Computed values

At the HSE06 on r²SCAN geometries level, a Ga atom (bonded to 4 O; 1.55 Å from the defect) at an O vacancy (charge +2; the missing O was bonded to 1 In and 2 Ga; nearest metals Ga at 1.6 Å, Ga at 2.1 Å, In at 2.3 Å, In at 3.3 Å and Zn at 3.6 Å) in a-InGaZnO4 obtained at a quenching rate of 270 K ps⁻¹ (remark: such values missed their lab check; a learned potential made the glass; includes a lasting rearrangement of the glass) shows a C_Q(⁷¹Ga) of -14.9 MHz. At the transition-state theory on rev-vdW-DF2//r²SCAN+rVV10 level, the reaction O-H* + Ta(NMe2)5 → O-Ta(NMe2)4* + HNMe2 (Ta(NMe2)5 = pentakis(dimethylamido)tantalum) at a full inhibitor layer of (dimethylamino)trimethylsilane (bound by SiMe3(NMe2) + H* → SiC3H9* + C2H7N; 0.7 per nm²) on methylated a-SiO2 (SiOCH model) with 2.8 Si-CH3 and 1.4 OH per nm² (1.45 nm² cell, gas at 10 Pa) (remark: not checked against measurements; one patch of a glass that a learned potential made; the slab may have a lower form; with estimated vibrations) shows a common logarithm of the net per-site reaction rate in s⁻¹ at 150 °C, competition from other reactions ignored of -5.0, a common logarithm of the net per-site reaction rate in s⁻¹ at 250 °C, competition from other reactions ignored of -4.4 and a common logarithm of the net per-site reaction rate in s⁻¹ at 350 °C, competition from other reactions ignored of -4.0.